Computed values

Formula & Space group & Method & Remark & Ionic contribution to the Pockels coefficient r$_{22}$ [pm/V] & Ionic contribution to the Pockels coefficient r$_{61}$ [pm/V] & Ionic contribution to the Pockels coefficient r$_{63}$ [pm/V] & Ionic contribution to the Pockels coefficient r$_{43}$ [pm/V] & Ionic contribution to the Pockels coefficient r$_{32}$ [pm/V] & Ionic contribution to the Pockels coefficient r$_{52}$ [pm/V] \\
\hline
C4H14Cl2NO8Sm & P21 & r2SCAN and r2SCAN+rVV10 & signs depend on the cell's orientation & -0.74 & 0.49 & 0.34 & -0.15 & 0.46 & 0.10 \\